formula, symmetry, system, functional, remark, result
a-SiO2 functionalized with OH at 4.1 groups/nm², -, "C atom (in CO2; bonded to 2 O, and to O of the surface) of reacted CO2 (inserted into a surface Si-O bond), adsorbate coverage of 0.69 per nm²", r2SCAN on r2SCAN+rVV10 geometries, "one small patch, and a learned potential made the glass; the surface is metastable, as it has a lower form; other products may be lower", Bader atomic charge q(C) in the electronic ground state 2.30 e
hexagonal lanthana, -, "vanadium at the lanthanum position, optimal growth conditions for doping, V at -0.01 eV and La at -1.91 eV on a chemical-potential scale where the pure elements are 0", r2SCAN with HSE06 band edges, an unsure finite-size correction; not checked against measurements, formation energy in the -4 charge state with the Fermi level at the valence band maximum 20.69 eV
Ce-alloyed SrTiO3 perovskite with 1 Ce on the Ti sublattice per 4 formula units, -, "stress-free, space group P1, pseudocubic axes a ≤ b ≤ c", GGA-PBEsol, not checked against measurements; omits the quantum motion that keeps real SrTiO3 non-polar; includes local shifts around the defects, average polar shift of Ti in the a direction 0.087 angstrom; average Ti polar off-centering along b 0.081 angstrom; average c-axis polar displacement of titanium atoms 0.157 angstrom
pristine m-HfO2(-111), -, "ordered monolayer of the phosphonic acid C11H26NO3P (R-PO(OH)2 → RPO3H* + H*, R = 11-aminoundecyl, H* on a surface anion), packing density 2.29 molecules/nm², 1 per supercell", rev-vdW-DF2, "protons moved, so the layer isn't quite the equation's product", total number of gauche linkages in the tails 0 per cell; average number of bonds formed with the substrate 3 per molecule; mean bond length between adsorbate O and surface Hf 2.17 angstrom
gaseous TaCl4(NC4H8), -, name: tetrachloro(pyrrolidino)tantalum, ωB97M-V//ωB97X-D3(BJ), -, N 2p character of the vertically ionized orbital 55 %; Cl 3p character of the vertically ionized orbital 16 %; H 1s character of the vertically ionized orbital 14 %; Ta 5d character of the vertically ionized orbital 9 %; C 2p character of the vertically ionized orbital 6 %; RMS radius of the orbital vacated by vertical ionization 1.9 angstrom
amorphous In-Ga-O with In:Ga = 3:1, -, "O atom (bonded to 4 In at 2.07 to 2.43 Å), quenched sample no. 3, free of defects", r²SCAN, such values missed their lab check; a learned potential made the glass, nuclear quadrupole coupling constant C_Q of ¹⁷O -2.44 MHz; electric field gradient asymmetry parameter 0.79
diamond cubic Si, Fd-3m, "C on Si's site next to N on Si's site, charge 0, spin 1/2, about C3v symmetry, nucleus: Si with 4 Si at 2.35 to 2.38 Å, 3.38 Å from the atom with the most spin, mean of 3 alike", r2SCAN on HSE06 geometries, sensitive to the k-mesh, spin-up minus spin-down electron count in the atom's Voronoi cell 0.047 electrons
"single W adatom on suspended graphene with a tetravacancy made by removing one C atom and its three neighbours, each of its 6 edge atoms terminated by one H", -, -, RPBE on r2SCAN+rVV10 geometries, not checked against measurements; a trap on the path costs more to leave; leaving the opening costs more, trans-sheet penetration energy barrier measured from the as-landed position 0.67 eV
V_O + 2 H near the a-HfO2/a-In2O3 interface, -, "a-HfO2 side of interface 1, d = 5.4 Å", HSE, one site in one model, M_tot (spin) for charge state +2 0.00 μ_B
amorphous In-Ga-Zn oxide (In:Ga:Zn = 10:1:1), -, "In atom (bonded to 6 O at 2.15 to 2.26 Å), defect-free, quenched sample 1", r2SCAN with semicore states, "such values missed their lab check, which had only other elements; a learned potential made the glass; the sign means little, as η is near 1", ¹¹⁵In quadrupolar coupling constant C_Q -138 MHz
CN_ads → C_ads + N_ads on Rh(111) (C precoverage = 4.0 nm⁻²), -, slab area 1.01 × 10⁻¹⁴ cm² per cell, r2SCAN+rVV10//rev-vdW-DF2, "not checked against measurements; the layer rearranges into a higher form than its reference, and a lower one may exist; the slab's lower magnetic state isn't used", "reaction energy relative to isolated adsorbed species, without coadsorbate interactions 0.25 eV"
the gas-phase reaction InH3 → InH + H2, -, -, transition-state theory on ωB97M-V//PBE0-D3(BJ), not checked against measurements, log10[k∞(200 °C)/s⁻¹] -11.7; log10[k∞(300 °C)/s⁻¹] -7.2; log10[k∞(400 °C)/s⁻¹] -4.0
clean (110) surface of tungsten, -, "tetrakis(dimethylamido)hafnium adsorbed on a full inhibitor layer of diethyl sulfide (bound by Et2S → C2H5S* + C2H5*; 2.7 per nm²), less one molecule per cell,, 1.48 nm² of surface per supercell", optB88-vdW//r2SCAN+rVV10, not checked against measurements, "adsorption energy of the intact molecule, negative when bound -1.11 eV"
"H at an interstitial site in low-density amorphous InGaZnO4, ρ = 5.24 g cm⁻³", -, "charge +1, hydroxyl O bonded to In at 2.14 and 2.17 Å, next O at 2.72 Å from H", r²SCAN, a learned potential made the glass; this method's wavenumbers just missed their lab check, O-H stretching frequency in the harmonic approximation 3748 cm^-1; d_O-H 0.967 angstrom; QTAIM charge of H 0.57 e
"InGaZnO4:Si (R3m, 25% substitution on the Ga site, [Si] = 3.1×10²¹ cm⁻³)", -, "Ga and Zn on separate crystal planes, periodically arranged neutral dopants, cell fixed to the undoped r2SCAN one, spin-orbit interaction omitted", r²SCAN, not checked against measurements; the Fermi level is uncertain, Fermi level position with respect to the conduction band edge (E_F − E_c) 1.885 eV
O vacancy near the interface of amorphous SiO2 on single-layer MoS2, -, "2.5 Å into the amorphous SiO2 from interface 1, total charge 0, reaction: among the atoms of Si-Si + a free H atom, a step that breaks S-H and Si-Si and forms Si-O and Si-H", HISS, "one path at one site in one model; a more direct path may be much lower; may include a change elsewhere in the stack; more than one step, with one saddle converged; not checked against measurements", energy of the transition state relative to the neutral site alone and a free H atom 0.17 eV
a-In–Ga–Zn–O with cation ratio In:Ga:Zn = 2:1:1, -, "Ga atom (with a share of the trapped electrons; neighbours O at 1.87, 1.90 and 1.98 Å; nearest metal In at 2.75 Å; 1.54 Å from the defect) at an O vacancy (charge 0; the missing O was bonded to 1 In, 1 Ga and 1 Zn; nearest metals Ga at 1.5 Å, In at 1.7 Å, Zn at 2.0 Å, Ga at 3.1 Å and Zn at 3.5 Å)", HSE06 ΔSCF on r2SCAN geometries, not checked against measurements; a learned potential made the glass, Ga 2p BE shift vs. mean Ga BE of the defect-free film 0.09 eV
Co(acac)3/SiH2I2 thermal ALD process for CoSi2 on Si-terminated CoSi2(111), -, "doses: 10 Pa for 2 s then 100 Pa for 10 s, with 5 s purges, acac: acetylacetonate", a mean-field microkinetic model on RPBE//rev-vdW-DF2 (worse than guessing on published processes), "this model missed its lab check; growth from the precursor alone may be false; the model has no sink for the precursor's carbon, so any that stays limits growth; no growth of CoSi2; that may be false, as this functional puts deposition too far uphill", net Co GPC at 400 °C 0.00 atoms/nm²; net Si GPC at 400 °C 0.00 atoms/nm²
*Ru(C2H5) → *Ru(CH3CH) + *H over Ru(0001), -, -, harmonic transition-state theory on rev-vdW-DF2, this method missed its lab check on barriers, base-10 logarithm of the forward reaction rate constant in s⁻¹ at 200 °C 9.3; base-10 logarithm of the forward reaction rate constant in s⁻¹ at 300 °C 9.9; base-10 logarithm of the forward reaction rate constant in s⁻¹ at 400 °C 10.3; log10 of the backward rate constant in site⁻¹ s⁻¹ at 300 °C and unit coverages 7.9
Si–N bond cleavage in Si(OH)3-NHSiH3 (silicon nitride cluster model) via acid hydrolysis with aqueous H3O⁺, -, "plus 3 explicit H2O, etchant conc. 1 M, proceeding associatively", ωB97M-V/C-PCM//B3LYP-D4, this method missed its lab check; ωB97M-V's Si-N barriers are far below those from measured etch rates, "effective activation Gibbs energy at 25 °C (maximum rise above the lowest preceding minimum, reactants included) 43.0 kJ mol⁻¹; base-10 logarithm of the per-bond Eyring rate in s⁻¹ at 25 °C and an etchant concentration of 1 mol L⁻¹ 5.3"
aqueous [Hg(C2H7NO)(H2O)3]²⁺, -, "roughly trigonal bipyramidal, singlet, ligand bound by 1 alcohol OH and 1 amine N, protonated at coordinated alcohol O; ligand, in any protonation state: ethanolamine", ωB97M-V/SMD//B3LYP-D4 with no outer waters, -, Wiberg bond index (WBI) for Hg–N(amine) 0.40; Wiberg bond order from Hg to the ligand's alcohol OH 0.03; lowest Hg–H2O bond order (Wiberg) 0.09; max. WBI(Hg–OH2) 0.16
"Zr-doped InGaZnO4 (R3m, 6.25% of Ga sites, 7.7×10²⁰ cm⁻³)", -, "Ga and Zn on separate crystal planes, periodically arranged neutral dopants, cell fixed to the undoped r2SCAN one, spin-orbit interaction omitted", r²SCAN, not checked against measurements, "energy shift of the top of the valence band on doping, with the cores of the host atoms lined up -0.025 eV; remaining spectral weight at the top of the valence band 96 %; projection of the VBM state onto Zr 0.1 %; energy shift of the bottom of the conduction band on doping, with the cores of the host atoms lined up 0.035 eV; retained spectral weight at the conduction band minimum (CBM) 97 %; zirconium character of the conduction band edge 0.5 %"
clean (111) surface of copper, -, "reaction Ta(NMe2)5 → C10H29N5Ta* + H* (by C-H scission; Ta(NMe2)5 = pentakis(dimethylamido)tantalum) at a full inhibitor layer of acetic acid (bound by AcOH → C2H3O2* + ½ H2; 6.7 per nm²), less one molecule per cell,, 1.48 nm² of surface per supercell", optB88-vdW//r2SCAN+rVV10, "not checked against measurements; the inhibitors move aside, over an unknown barrier", "apparent activation energy relative to the separated reactants 0.88 eV; reaction barrier from the adsorbed state 1.93 eV; shift of the transition-state energy by the inhibitor, inhibited less uninhibited surface, each at its best site 1.47 eV; ΔE_rxn (separated reactants → adsorbed products) -0.61 eV"
pair of neutral B and Hf atoms in vacuum, -, "lowest state identified, atoms colliding head-on, vs. initial relative kinetic energy", scalar-relativistic PBE0, "not checked against measurements; lacks spin-orbit coupling, which matters here", r_min(E = 1 eV) 1.530 angstrom; r_min(E = 3 eV) 1.438 angstrom; r_min(E = 10 eV) 1.258 angstrom; r_min(E = 30 eV) 1.048 angstrom; r_min(E = 100 eV) 0.817 angstrom; r_min(E = 300 eV) 0.609 angstrom
amorphous Ga2O3, -, "O atom (bonded to 3 Ga; 2.42 Å from the defect) at interstitial H (charge +1; as a hydroxyl; nearest metals Ga at 2.5 Å, Ga at 2.6 Å, Ga at 2.9 Å, Ga at 3.0 Å and Ga at 3.3 Å)", r²SCAN, "not checked against measurements; a learned potential made the glass; without the cell's charged background, about 0.2 eV higher per unit of positive charge; with the core hole its sign may differ", "initial-state O 1s core-level binding energy shift relative to the O average in the defect-free film 0.97 eV; O 1s binding energy shift without final-state effects, relative to the same atom in the absence of the defect 0.22 eV"
"NO2 adsorbed on hydroxylated α-Al2O3(0001), with 15.3 bridging OH per nm²", -, "coverage 0.73 per nm², intact", r2SCAN+rVV10, -, "length of the shortest O-H···O H-bond, measured from the surface H atom to the acceptor 2.27 angstrom; maximum adsorption-induced N–O bond length change 0.007 angstrom"
fluorosilicate glass (SiOF) with 7% F (modelled as Si36F8O68), -, "one triplet O2 molecule, at one cell's bottleneck, in a ring of 8 Si and 8 O atoms, centred 2.46 Å from the nearest atom of the undisturbed glass, closest contact O to O 2.63 Å", rev-vdW-DF2 on r2SCAN+rVV10 geometries, "not checked against measurements; the glass is a bond-switching model; the search can miss sites where the gas takes an electron or reacts; the top is approximate, as no saddle converged", "energy barrier for permeation from the gas phase to the highest saddle point on the most favourable path through the glass 0.25 eV; bottleneck energy of the easiest diffusion path through the glass, relative to the most stable site 0.49 eV"
zinc oxide (ZnO), -, Pd_Zn defect, r2SCAN with HSE06 band edges, such peaks were too low in GaN, vertical emission energy for radiative hole capture by the 0 state 0.77 eV
a-In–Ga–Zn–O with cation ratio In:Ga:Zn = 4:2:3, -, "O atom (of a hydroxyl; neighbours Zn at 2.03 Å (which has 4 O), Zn at 2.05 Å (5 O), In at 2.26 Å (5 O); H at 0.979 Å; 0.98 Å from the defect) at interstitial H (charge +1; as a hydroxyl; nearest metals Zn at 2.3 Å, Zn at 2.4 Å, Zn at 2.4 Å, In at 2.5 Å and Ga at 3.0 Å), broadening = 1 eV, energy calibrated to expt. ZnO peak", r2SCAN with a full core hole, not checked against measurements; a learned potential made the glass, O K-edge absorption cross section at the 1st of 2 peaks 1.57 Mb; absolute height of the 2nd of 2 peaks in the oxygen K-edge absorption spectrum 0.47 Mb
reaction Ir(hfac)(CO)2* → Ir(hfac)(CO)* + CO* on Ir(211), -, hfac: hexafluoroacetylacetonate, r2SCAN+rVV10//rev-vdW-DF2, the same calculation in rev-vdW-DF2 missed its lab check, forward activation barrier from the adsorbed reactant 0.01 eV; apparent activation energy relative to the gas-phase reactant -5.00 eV
"wurtzite GaN alloyed with Ca and Si at 8.33% and 8.33% of the cation sites, respectively", -, "(0001) film, in-plane biaxial strain -2%, a single quasi-random Ga40Ca4Si4N48 configuration", GGA-PBEsol, not checked against measurements, lattice parameter a 3.142 angstrom; c-axis length 5.284 angstrom
amorphous HfO2 and amorphous SiO2 between TiN(001) electrodes with 1.7 more O per nm², -, Ti atom (bonded to 1 O at 1.85 Å and 5 N at 2.12 to 2.25 Å; in the electrode's outer plane against the amorphous SiO2) in a stack, PBEsol ΔSCF on r2SCAN geometries, atoms' shifts narrowly missed their lab check; one small model of the interface, "XPS binding energy of Ti 2p3/2 with respect to the Fermi level, calibrated to a single experimental line 456.29 eV; Ti 2p core-level shift (CLS) with respect to the mean line inside the electrode 0.71 eV; Ti 2p BE shift due to initial-state effects, relative to the average BE inside the electrode 0.65 eV; final-state relaxation contribution to the Ti 2p binding-energy shift with respect to the average line inside the electrode 0.06 eV"